First-principles data

LAK gives an O vacancy in a sandwich of monoclinic HfO2(010) between TiN(001) electrodes (9.5 Å from the electrode's outer plane at interface 1, in the monoclinic HfO2, at a site bonded to 4 Hf, 9.4×10¹³ per cm²) (remark: one site in one model) a defect charge state in electronic equilibrium with the electrode of 0.00 e and a Bader charge transfer from defect to electrode, in electrons gained by the electrode of -0.01.